First-principles data

[r²SCAN+rVV10] Pm-3m TmIn3(111) on P63/mmc Ta3AlC2(0001): work of separation (WoS) = 3.81 J/m^2, smallest cross-interface atomic separation = 3.00 Å, contact potential difference = -0.899 eV
[r²SCAN+rVV10 with HSE06 band edges] tetragonal Cu₂CdSnS₄ (103) grown on tetragonal CuGaSe₂ (103): valence band discontinuity ΔEv (positive if higher in the film) = -0.242 eV, conduction band discontinuity ΔEc (positive if higher in the film) = -0.536 eV
[r²SCAN+rVV10] Cmc21 SrBi2Ta2O9(100) on I4/mcm SrS2(112): work of separation (WoS) = 1.26 J/m^2, smallest cross-interface atomic separation = 2.37 Å, interface dipole = 1.41 eV
[r²SCAN+rVV10] C2/c Cu6Sn5(100) on Cmcm ZrSi(001): work of separation (WoS) = 2.39 J/m^2, smallest cross-interface atomic separation = 2.33 Å, contact potential difference = 0.869 eV
[r²SCAN+rVV10 with HSE06 band edges] tetragonal GeO₂ (100) grown on tetragonal MnO₂ (100): valence band discontinuity ΔEv (positive if higher in the film) = -0.257 eV, conduction band discontinuity ΔEc (positive if higher in the film) = 1.72 eV
[r²SCAN+rVV10] c-BN (100) covered by tetragonal PrOBr (001): work of separation (WoS) = 0.277 J/m^2, smallest cross-interface atomic separation = 3.05 Å, interface dipole = -0.192 eV
[r²SCAN+rVV10] monoclinic TaSb₂ (001) covered by hexagonal Sm (0001), coincidence cell 3: work of separation (WoS) = 3.22 J/m^2, smallest cross-interface atomic separation = 3.01 Å, contact potential difference = -1.45 eV
[r²SCAN+rVV10] orthorhombic InSbS₃ (001) covered by tetragonal TiAl₃ (101): smallest cross-interface atomic separation = 2.30 Å, interface dipole = 0.147 eV